Simulation summary

h-BN (P63/mmc) was studied in SCAN, where its electron effective mass equals 0.53 electron masses. WMoS2Se2 (P3m1) was studied in PBE+D3(BJ), where its electron effective mass equals 0.52 electron masses. Within DFT (r2SCAN), orthorhombic MgN2Si (Pna2_1) (+2% (010) biaxial strain) is found to have an electron effective mass of 0.35 electron masses. MgCd3Te4 (magnesium cadmium telluride) (Amm2) was studied in DFT (r2SCAN), where its electron effective mass equals 0.12 electron masses. A freestanding sheet of SSeW (biaxial strain ε_∥ = +1.6%) was studied in DFT (PBEsol), where its electron effective mass equals 0.34 electron masses. BiBr2CuI2 (P2/m) was studied in r2SCAN+rVV10, where its electron effective mass equals 0.53 electron masses. Li2PdP2O7 (Imma) (+2.25% uniaxial strain along [100], other dimensions held) was studied in DFT (PBE), where its electron effective mass equals 3.61 electron masses. Within DFT (PBEsol), BaSrTi2O6 (P4/mmm) (+1% uniaxial strain along [001]) is found to have an electron effective mass of 0.56 electron masses. YGaAl4N6 (yttrium gallium aluminum nitride) (Cm) (in the ScGaAl4N6 lattice) was studied in rSCAN, where its electron effective mass equals 0.31 electron masses. CdMnTe2 (cadmium manganese telluride) (Cm) (shear strain of +1.5% between the [100] and [010] directions) was studied in vdW-DF2, where its electron effective mass equals 0.13 electron masses. Within DFT (PBE), delafossite AlCuO2 (R-3m) (-1.6% (0001) biaxial strain) is found to have an electron effective mass of 0.69 electron masses. α-quartz GeO2 (P3221) (-1.5% uniaxial strain along [1-100]) was studied in DFT (PBEsol), where its electron effective mass equals 0.40 electron masses. Within DFT (LDA), ZrO2 (zirconium oxide) (P4_2/nmc) is found to have an electron effective mass of 0.75 electron masses. Na2SO (P31m) was studied in DFT (PBE), where its electron effective mass equals 0.49 electron masses. Within PW91+U, AlCuSe4Si (I-4) is found to have an electron effective mass of 0.20 electron masses. Within PW91, LuNbO4 (lutetium niobium oxide) (P2_1) is found to have an electron effective mass of 1.97 electron masses.